Relaxed structures from a DFT study of an SnS-type monolayer of SnGeTe2 (Ge and Te above, Sn and Te below)

They can include metastable forms, forms that only their symmetry keeps from distorting, and reference structures, such as a clean host or a free molecule. Many lattices were held, and may come from another functional.

A free-standing sheet (1 Ge, 1 Sn and 2 Te atoms), loosely relaxed in r2SCAN+rVV10 with the lattice free:
4
Lattice="4.641 0 0 0 4.312 0 0 0 18" pbc="T T F"
Te 0.086 0 7.578
Sn 2.66 2.156 7.636
Ge 0.435 0 10.283
Te 2.281 2.156 10.504

A free-standing sheet (1 Ge, 1 Sn and 2 Te atoms), relaxed in r2SCAN+rVV10 with the lattice free:
4
Lattice="4.6204 0 0 0 4.3213 0 0 0 17" pbc="T T F"
Te 0.092 0 7.03
Sn 2.637 2.161 7.104
Ge 0.431 0 9.733
Te 2.278 2.161 9.97

A free-standing sheet (1 Ge, 1 Sn and 2 Te atoms), relaxed in r2SCAN+rVV10:
4
Lattice="4.6204 0 0 0 4.3213 0 0 0 17" pbc="T T F"
Te 0.204 0 7.002
Sn 2.515 2.161 7.143
Ge 0.204 0 9.693
Te 2.515 2.161 9.999

A free-standing sheet (1 Ge, 1 Sn and 2 Te atoms), relaxed in r2SCAN+rVV10:
4
Lattice="4.6204 0 0 0 4.3213 0 0 0 17" pbc="T T F"
Te 0.092 0 7.03
Sn 2.637 2.161 7.105
Ge 0.431 0 9.733
Te 2.278 2.161 9.97

A free-standing sheet (1 Ge, 1 Sn and 2 Te atoms), relaxed in r2SCAN+rVV10:
4
Lattice="4.6204 0 0 0 4.3213 0 0 0 17" pbc="T T F"
Te 1.261 0 6.667
Sn 2.878 2.161 7.899
Ge 4.614 0 9.091
Te 1.305 2.161 10.343

A free-standing sheet (1 Ge, 1 Sn and 2 Te atoms), relaxed in r2SCAN+rVV10 with the lattice free:
4
Lattice="4.3962 0 0 0 4.3962 0 0 0 17" pbc="T T F"
Te 0.194 0 6.977
Sn 2.393 2.198 7.156
Ge 0.194 0 9.683
Te 2.393 2.198 10.022

A free-standing sheet (1 Ge, 1 Sn and 2 Te atoms), relaxed in r2SCAN+rVV10 with the lattice free:
4
Lattice="4.4374 0.0294 0 0.0294 4.4374 0 0 0 17" pbc="T T F"
Te 0.169 4.382 7.004
Sn 2.482 2.287 7.127
Ge 0.33 0.135 9.711
Te 2.3 2.105 9.995

A free-standing sheet (1 Ge, 1 Sn and 2 Te atoms), relaxed in r2SCAN+rVV10:
4
Lattice="4.6204 0 0 0 4.3213 0 0 0 17" pbc="T T F"
Te 0.204 4.25 7.015
Sn 2.515 2.225 7.126
Ge 0.204 0.185 9.711
Te 2.515 1.983 9.985

A free-standing sheet (1 Ge, 1 Sn and 2 Te atoms), relaxed in r2SCAN+rVV10 while held at one point of the path of reversal:
4
Lattice="4.6204 0 0 0 4.3213 0 0 0 17" pbc="T T F"
Te 0.17 0 7.011
Sn 2.451 2.161 7.127
Ge 0.362 0 9.708
Te 2.456 2.161 9.991

A free-standing sheet (1 Ge, 1 Sn and 2 Te atoms), relaxed in r2SCAN+rVV10 while held at one point of the path of reversal:
4
Lattice="4.6204 0 0 0 4.3213 0 0 0 17" pbc="T T F"
Te 0.205 4.248 7.036
Sn 2.517 2.224 7.146
Ge 0.202 0.187 9.731
Te 2.514 1.983 10.005

A free-standing sheet (1 Ge, 1 Sn and 2 Te atoms), relaxed in r2SCAN with the lattice free:
4
Lattice="4.717 0 0 0 4.3188 0 0 0 17" pbc="T T F"
Te 0.075 0 7.091
Sn 2.724 2.159 7.129
Ge 0.455 0 9.79
Te 2.297 2.159 9.991

A free-standing sheet (1 Ge, 1 Sn and 2 Te atoms), relaxed in r2SCAN:
4
Lattice="4.717 0 0 0 4.3188 0 0 0 17" pbc="T T F"
Te 0.209 0 7.013
Sn 2.567 2.159 7.137
Ge 0.209 0 9.698
Te 2.567 2.159 9.99

A free-standing sheet (1 Ge, 1 Sn and 2 Te atoms), relaxed in r2SCAN:
4
Lattice="4.717 0 0 0 4.3188 0 0 0 17" pbc="T T F"
Te 0.075 0 7.052
Sn 2.724 2.159 7.086
Ge 0.455 0 9.751
Te 2.297 2.159 9.948

A free-standing sheet (1 Ge, 1 Sn and 2 Te atoms), relaxed in r2SCAN:
4
Lattice="4.717 0 0 0 4.3188 0 0 0 17" pbc="T T F"
Te 1.303 0 6.673
Sn 2.923 2.159 7.913
Ge 0.005 0 9.078
Te 1.32 2.159 10.336

A free-standing sheet (1 Ge, 1 Sn and 2 Te atoms), relaxed in r2SCAN with the lattice free:
4
Lattice="4.4176 0 0 0 4.4176 0 0 0 17" pbc="T T F"
Te 0.195 0 6.982
Sn 2.404 2.209 7.151
Ge 0.195 0 9.687
Te 2.404 2.209 10.018

A free-standing sheet (1 Ge, 1 Sn and 2 Te atoms), relaxed in r2SCAN with the lattice free:
4
Lattice="4.4672 0.036 0 0.036 4.4672 0 0 0 17" pbc="T T F"
Te 0.171 4.406 7.014
Sn 2.512 2.316 7.118
Ge 0.34 0.144 9.719
Te 2.307 2.111 9.987

A free-standing sheet (1 Ge, 1 Sn and 2 Te atoms), relaxed in r2SCAN:
4
Lattice="4.717 0 0 0 4.3188 0 0 0 17" pbc="T T F"
Te 0.209 4.241 7.028
Sn 2.567 2.235 7.119
Ge 0.209 0.198 9.717
Te 2.567 1.964 9.973

A free-standing sheet (1 Ge, 1 Sn and 2 Te atoms), relaxed in r2SCAN while held at one point of the path of reversal:
4
Lattice="4.717 0 0 0 4.3188 0 0 0 17" pbc="T T F"
Te 0.2 0.009 7.05
Sn 2.338 2.152 7.112
Ge 0.488 4.29 9.754
Te 2.526 2.187 9.991

A free-standing sheet (1 Ge, 1 Sn and 2 Te atoms), relaxed in r2SCAN:
4
Lattice="4.717 0 0 0 4.3188 0 0 0 17" pbc="T T F"
Te 0.342 0 7.05
Sn 2.409 2.159 7.088
Ge 4.68 0 9.749
Te 2.837 2.159 9.95

A free-standing sheet (1 Ge, 1 Sn and 2 Te atoms), relaxed in PBEsol with the lattice free:
4
Lattice="4.4284 0 0 0 4.3243 0 0 0 17" pbc="T T F"
Te 0.133 0 7.011
Sn 2.455 2.162 7.201
Ge 0.36 0 9.724
Te 2.263 2.162 10.064

A free-standing sheet (1 Ge, 1 Sn and 2 Te atoms), relaxed in PBEsol:
4
Lattice="4.4284 0 0 0 4.3243 0 0 0 17" pbc="T T F"
Te 0.196 0 6.965
Sn 2.41 2.162 7.179
Ge 0.196 0 9.672
Te 2.41 2.162 10.035

A free-standing sheet (1 Ge, 1 Sn and 2 Te atoms), relaxed in PBEsol:
4
Lattice="4.4284 0 0 0 4.3243 0 0 0 17" pbc="T T F"
Te 0.133 0 6.973
Sn 2.456 2.162 7.165
Ge 0.36 0 9.686
Te 2.263 2.162 10.027

A free-standing sheet (1 Ge, 1 Sn and 2 Te atoms), relaxed in PBEsol:
4
Lattice="4.4284 0 0 0 4.3243 0 0 0 17" pbc="T T F"
Te 1.16 0 6.667
Sn 2.794 2.162 7.841
Ge 4.393 0 9.148
Te 1.293 2.162 10.344

A free-standing sheet (1 Ge, 1 Sn and 2 Te atoms), relaxed in PBEsol with the lattice free:
4
Lattice="4.3485 0 0 0 4.3485 0 0 0 17" pbc="T T F"
Te 0.192 0 6.955
Sn 2.367 2.174 7.185
Ge 0.192 0 9.668
Te 2.367 2.174 10.043

A free-standing sheet (1 Ge, 1 Sn and 2 Te atoms), relaxed in PBEsol with the lattice free:
4
Lattice="4.3685 0.0153 0 0.0153 4.3685 0 0 0 17" pbc="T T F"
Te 0.171 4.332 6.968
Sn 2.41 2.218 7.17
Ge 0.294 0.101 9.682
Te 2.297 2.104 10.031

A free-standing sheet (1 Ge, 1 Sn and 2 Te atoms), relaxed in PBEsol:
4
Lattice="4.4284 0 0 0 4.3243 0 0 0 17" pbc="T T F"
Te 0.196 4.273 6.971
Sn 2.41 2.193 7.169
Ge 0.196 0.142 9.682
Te 2.41 2.041 10.029

A free-standing sheet (1 Ge, 1 Sn and 2 Te atoms), relaxed in PBEsol while held at one point of the path of reversal:
4
Lattice="4.4284 0 0 0 4.3243 0 0 0 17" pbc="T T F"
Te 0.152 0.007 6.992
Sn 2.442 2.158 7.189
Ge 0.318 4.303 9.704
Te 2.3 2.18 10.05

A free-standing sheet (1 Ge, 1 Sn and 2 Te atoms), relaxed in PBEsol:
4
Lattice="4.4284 0 0 0 4.3243 0 0 0 17" pbc="T T F"
Te 0.259 0 6.974
Sn 2.365 2.162 7.164
Ge 0.031 0 9.687
Te 2.557 2.162 10.026

A free-standing sheet (1 Ge, 1 Sn and 2 Te atoms), relaxed in LDA with the lattice free:
4
Lattice="4.385 0 0 0 4.2915 0 0 0 17" pbc="T T F"
Te 0.132 0 7.021
Sn 2.431 2.146 7.205
Ge 0.35 0 9.721
Te 2.248 2.146 10.053

A free-standing sheet (1 Ge, 1 Sn and 2 Te atoms), relaxed in LDA:
4
Lattice="4.385 0 0 0 4.2915 0 0 0 17" pbc="T T F"
Te 0.194 0 6.976
Sn 2.386 2.146 7.181
Ge 0.194 0 9.671
Te 2.386 2.146 10.024

A free-standing sheet (1 Ge, 1 Sn and 2 Te atoms), relaxed in LDA:
4
Lattice="4.385 0 0 0 4.2915 0 0 0 17" pbc="T T F"
Te 0.132 0 6.984
Sn 2.432 2.146 7.168
Ge 0.349 0 9.683
Te 2.247 2.146 10.016

A free-standing sheet (1 Ge, 1 Sn and 2 Te atoms), relaxed in LDA:
4
Lattice="4.385 0 0 0 4.2915 0 0 0 17" pbc="T T F"
Te 1.14 0 6.683
Sn 2.777 2.146 7.834
Ge 4.338 0 9.155
Te 1.291 2.146 10.328

A free-standing sheet (1 Ge, 1 Sn and 2 Te atoms), relaxed in LDA with the lattice free:
4
Lattice="4.3136 0 0 0 4.3136 0 0 0 17" pbc="T T F"
Te 0.191 0 6.967
Sn 2.348 2.157 7.187
Ge 0.191 0 9.666
Te 2.348 2.157 10.031

A free-standing sheet (1 Ge, 1 Sn and 2 Te atoms), relaxed in LDA with the lattice free:
4
Lattice="4.3312 0.0133 0 0.0133 4.3312 0 0 0 17" pbc="T T F"
Te 0.168 4.295 6.979
Sn 2.389 2.198 7.173
Ge 0.286 0.095 9.679
Te 2.28 2.089 10.02

A free-standing sheet (1 Ge, 1 Sn and 2 Te atoms), relaxed in LDA:
4
Lattice="4.385 0 0 0 4.2915 0 0 0 17" pbc="T T F"
Te 0.194 4.241 6.982
Sn 2.386 2.179 7.172
Ge 0.194 0.134 9.68
Te 2.386 2.029 10.018

A free-standing sheet (1 Ge, 1 Sn and 2 Te atoms), relaxed in LDA while held at one point of the path of reversal:
4
Lattice="4.385 0 0 0 4.2915 0 0 0 17" pbc="T T F"
Te 0.15 0.008 7.003
Sn 2.42 2.141 7.192
Ge 0.312 4.271 9.701
Te 2.279 2.163 10.039

A free-standing sheet (1 Ge, 1 Sn and 2 Te atoms), relaxed in LDA:
4
Lattice="4.385 0 0 0 4.2915 0 0 0 17" pbc="T T F"
Te 0.255 0 6.984
Sn 2.341 2.146 7.168
Ge 0.039 0 9.684
Te 2.526 2.146 10.016

A free-standing sheet (4 Ge, 4 Sn and 8 Te atoms), loosely relaxed in r2SCAN+rVV10:
16
Lattice="9.2407 0 0 0 8.6426 0 0 0 17" pbc="T T F"
Te 0.204 4.22 7.01
Te 4.817 4.221 7.031
Te 0.197 8.542 7.031
Te 4.825 8.542 7.01
Sn 2.29 2.065 7.119
Sn 7.021 2.192 7.118
Sn 6.91 6.386 7.119
Sn 2.4 6.514 7.118
Ge 4.816 0.191 9.717
Ge 4.421 4.257 9.737
Ge 0.196 4.512 9.718
Ge 9.041 8.578 9.737
Te 7.067 1.947 9.986
Te 2.73 2.051 9.984
Te 2.447 6.269 9.986
Te 7.35 6.372 9.984

A free-standing sheet (4 Ge, 4 Sn and 8 Te atoms), loosely relaxed in r2SCAN+rVV10:
16
Lattice="9.2407 0 0 0 8.6426 0 0 0 17" pbc="T T F"
Te 4.708 0.049 6.997
Te 0.089 0.109 6.999
Te 0.087 4.37 6.997
Te 4.71 4.43 6.998
Sn 2.541 2.238 7.137
Sn 6.873 2.243 7.136
Sn 2.252 6.564 7.136
Sn 7.161 6.559 7.137
Ge 0.083 0.36 9.704
Ge 0.087 4.124 9.701
Ge 4.703 4.682 9.703
Ge 4.708 8.445 9.7
Te 2.202 2.241 10
Te 7.213 2.241 9.998
Te 2.593 6.562 9.998
Te 6.823 6.562 9.999
